trigonal Zr$_{2}$CCl$_{2}$ (P$\bar{3}$m1) | r²SCAN+rVV10 | atomic volume: 18 Å3/atom
rhombohedral LaPaO$_{4}$ (lanthanum protactinium oxide) (R$\bar{3}$m) | r2SCAN | calculated volume deformation potential a$_{V}$ of the bandgap: -3.04 eV | band gap pressure coefficient: 16.2 meV per GPa | calculated volume deformation potential of the minimum direct band gap: -2.85 eV